Computed values

Calculations on free-standing pentagonal PdSe2 ML with Os on one Pd site with r2SCAN+rVV10+SOC (remark: such values missed their lab check) yield a (+/0) level relative to the valence band maximum of -0.25 eV, a (+/0) level's depth below the conduction band minimum of 1.85 eV, a Fermi-level position of the +1/0 charge-state transition, with the vacuum level as zero of -5.85 eV, a (0/-) level relative to the valence band maximum of 1.25 eV, a (0/-) level's depth below the conduction band minimum of 0.36 eV and a Fermi-level position of the 0/-1 charge-state transition, with the vacuum level as zero of -4.36 eV.

Calculations on a gallium substitutional adjacent to a single vacancy (GaSi–VSi) in Si-I (lowest formation energy configuration for each q) with r2SCAN (remark: the spin is unsure) yield a (0/-) level relative to the valence band maximum of 0.46 eV, a pressure dependence of the (0/-1) level above EV, d(ET − EV)/dP of -5 meV/GPa and a pressure coefficient of EC − ε(0/-1) of -13 meV/GPa.

With r2SCAN with HSE06 band edges, we obtain for argon at an interstitial site (Ar(i)) in ordered Hf0.5Zr0.5O2 (No. 65) (remark: the carriers may be the host's own; a lower state may be missing; the guest may have taken a host atom's site; the host's gap may be too narrow; the carriers probably lie mostly on the host's atoms) a (2+/0) level relative to the valence band maximum of 1.66 eV and a (2+/0) level's depth below the conduction band minimum of 3.64 eV.

With DD-r2SCAN, we obtain for beryllium substituting for gallium adjacent to a missing nitrogen atom (BeGa–VN) in wurtzite GaN (net magnetization 0 μB (q = +2), 1 μB (q = +1)) (remark: one charge is never the lowest (negative U)) a (2+/+) level relative to the valence band maximum of 1.34 eV and a (2+/+) level's depth below the conduction band minimum of 2.35 eV.

With r2SCAN with HSE06 band edges, we obtain for nickel substituting for silicon (NiSi) in hafnon (HfSiO4) (remark: less sure for a partly filled d or f shell; a lower state may be missing; an unsure finite-size correction; the carriers may be the host's own; a charge may not be stable; the host's gap may be too narrow; this method missed its lab check) a (3-/4-) level relative to the valence band maximum of 6.82 eV and a (3-/4-) level's depth below the conduction band minimum of 0.42 eV.

Calculations on silicon at an interstitial site (Si(i)) in cubic ordered AlSb0.75As0.25 (No. 215) (alloy with an ordered atomic arrangement) with HSE06 (remark: a lower state may be missing; spin-orbit coupling matters here, and is left out; this method missed its lab check) yield a (2+/0) level relative to the valence band maximum of 1.01 eV and a (2+/0) level's depth below the conduction band minimum of 0.41 eV.

Calculations on interstitial N in B-Nb2O5 (C2/c) with G0W0 from r2SCAN + r2SCAN relaxation energies (remark: a lower state may be missing; the guest may have taken a host atom's site; an unsure finite-size correction; the host's gap is unsure; a doubtful quasiparticle; not converged with the cell's size; not checked against measurements) yield a (5+/3+) level relative to the valence band maximum of 1.72 eV.

Calculations on P on Cd's site in zinc-blende CdTe (F-43m) with DD-RSH-CAM (remark: spin-orbit coupling matters here, and is left out; a lower state may be missing) yield a (+/0) level relative to the valence band maximum of 1.34 eV, a (+/0) level's depth below the conduction band minimum of 0.63 eV, a (0/-) level relative to the valence band maximum of 1.79 eV and a (0/-) level's depth below the conduction band minimum of 0.17 eV. Experiment gives CdTe (F-43m) a defect level above the valence band of 0.32 eV (for P, deep hole trap P1 specific to P doping, not the shallow acceptor; emission activation energy, p-type, DLTS).

With r2SCAN with HSE06 band edges, we obtain for interstitial Pt in zinc-blende BP (F-43m) (remark: a lower state may be missing; spin-orbit coupling matters here, and is left out; less sure for a partly filled d or f shell; a charge may not be stable; an unsure finite-size correction) a (2+/+) level relative to the valence band maximum of 0.19 eV and a (2+/+) level's depth below the conduction band minimum of 1.77 eV.

With PBEsol on r2SCAN geometries, we obtain for one Y interstitial in hydrogenated amorphous silicon carbide, a-SiC:H, at 42% H (average of the lowest-energy sites of the cells) (remark: not checked against measurements; the glass is a bond-switching model; charge or spin leaves the guest in some cells) a (+/0) level relative to the valence band maximum of 1.57 eV.

With HSE06, we obtain for O at an interstitial site in amorphous InGaZnO4 formed by cooling at 3 K/ps (at a site where it rests at charge 0 as a peroxide ion, with O bonded to Zn at 2.08 Å, Ga at 2.20 Å, Zn at 2.21 Å, and O bonded to Ga at 1.93 Å, In at 2.20 Å) (remark: a learned potential made the glass; not checked against measurements, and a related check on crystals missed; one site in one model; includes a lasting rearrangement of the glass) a (0/2-) level relative to the valence band maximum of 1.43 eV.

Calculations on F on O's site next to F on O's site in cubic Sc2O3 (Ia-3) (in its lowest form at each charge) with r2SCAN (remark: the pair may not be bound; not checked against measurements) yield a (2+/0) level relative to the valence band maximum of 4.23 eV, a pressure dependence of the (+2/0) level above EV, d(ET − EV)/dP of 6 meV/GPa and a pressure coefficient of EC − ε(+2/0) of 2 meV/GPa.

With DD-r2SCAN, we obtain for fluorine substituting for oxygen adjacent to titanium substituting for zirconium (FO–TiZr) in baddeleyite (ZrO2) (lowest formation energy configuration for each q) (remark: not checked against measurements) a (+/0) level relative to the valence band maximum of 3.72 eV, a pressure dependence of the (+1/0) level above EV, d(ET − EV)/dP of 17 meV/GPa and a pressure coefficient of EC − ε(+1/0) of -16 meV/GPa.

With DD-r2SCAN, we obtain for lithium substituting for gallium adjacent to a missing oxygen atom (LiGa–VO) in monoclinic Ga2O3 (Ga site: 6-fold O coordination, mean distance 2.00 Å, O site: 3-fold Ga coordination, mean distance 1.87 Å, net moment 1 μB (q = -1) and 0 μB (q = -2), metastable geometry for q = -1) (remark: one charge is never the lowest (negative U)) a (-/2-) level relative to the valence band maximum of 3.37 eV and a (-/2-) level's depth below the conduction band minimum of 2.17 eV.

With r2SCAN with HSE06 band edges, we obtain for iron at an interstitial site (Fe(i)) in ceria (CeO2) (No. 225) (remark: a lower state may be missing; less sure for a partly filled d or f shell; r2SCAN misplaces the host's 4f levels; a charge may not be stable; an unsure finite-size correction; the host's gap may be too narrow) a (6+/5+) level relative to the valence band maximum of 0.28 eV and a (6+/5+) level's depth below the conduction band minimum of 3.35 eV.

With DD-RSH-CAM, we obtain for a Bi substitutional on Al in ordered In0.5Al0.5P (P-4m2) (remark: spin-orbit coupling matters here, and is left out; a charge may not be stable) a (0/-) level relative to the valence band maximum of 2.32 eV and a (0/-) level's depth below the conduction band minimum of 0.05 eV.

Calculations on Pt on Si's site in 3C-SiC (F-43m) (net spin 2 μB at charge 0 and 3 μB at charge -1) with HISS (remark: the spin is unsure; this method missed its lab check) yield a (0/-) level relative to the valence band maximum of 1.96 eV and a (0/-) level's depth below the conduction band minimum of 0.79 eV.

With DD-RSH-CAM, we obtain for platinum at an interstitial site (Pt(i)) in argutite (GeO2) (remark: a lower state may be missing; spin-orbit coupling matters here, and is left out; less sure for a partly filled d or f shell; the host's gap may be too wide; this method missed its lab check) a (2+/+) level relative to the valence band maximum of 3.82 eV, a (2+/+) level's depth below the conduction band minimum of 1.37 eV, a (+/0) level relative to the valence band maximum of 4.75 eV and a (+/0) level's depth below the conduction band minimum of 0.45 eV.

Calculations on nitrogen substituting for oxygen adjacent to the zinc self-interstitial (N(O)–Zn(i)) in wurtzite ZnO (lowest formation energy configuration for each q) with DD-r2SCAN (remark: not checked against measurements) yield a (2+/+) level relative to the valence band maximum of 0.64 eV, a pressure dependence of the (+2/+1) level above EV, d(ET − EV)/dP of -21 meV/GPa and a pressure coefficient of EC − ε(+2/+1) of 37 meV/GPa.

With HISS, we obtain for Ta on Ga's site in zinc-blende GaAs (F-43m) (net spin 0 μB at charge +2 and 1 μB at charge +1) (remark: this method missed its lab check) a (2+/+) level relative to the valence band maximum of 0.13 eV and a (2+/+) level's depth below the conduction band minimum of 1.58 eV.

Calculations on sulfur substituting for oxygen adjacent to sulfur substituting for oxygen (SO–SO) in baddeleyite-type HfO2 (lowest formation energy configuration for each q) with DD-r2SCAN (remark: not checked against measurements) yield a (2+/0) level relative to the valence band maximum of 2.88 eV, a pressure dependence of the (+2/0) level above EV, d(ET − EV)/dP of 0 meV/GPa and a pressure coefficient of EC − ε(+2/0) of 8 meV/GPa.

Calculations on titanium substituting for yttrium (TiY) in C-type Y2O3 (Y site surrounded by 6 O atoms averaging 2.28 Å away, m_tot(q = +1) = 0 μB, m_tot(q = 0) = 1 μB) with HSE06 yield a (+/0) level relative to the valence band maximum of 3.65 eV and a (+/0) level's depth below the conduction band minimum of 2.01 eV.

With HSE06, we obtain for Li on Mg's site next to Na on Mg's site in MgO (Fm-3m) (in its lowest form at each charge) (remark: the pair may not be bound; not checked against measurements) a (-/2-) level relative to the valence band maximum of 1.02 eV, a pressure dependence of the (-1/-2) level above EV, d(ET − EV)/dP of 9 meV/GPa and a pressure coefficient of EC − ε(-1/-2) of 56 meV/GPa.

Calculations on niobium substituting for aluminum (NbAl) in alpha-Al2O3 (net magnetization 1 μB (q = +1), 2 μB (q = 0)) with HSE06 yield a (+/0) level relative to the valence band maximum of 4.73 eV and a (+/0) level's depth below the conduction band minimum of 3.38 eV.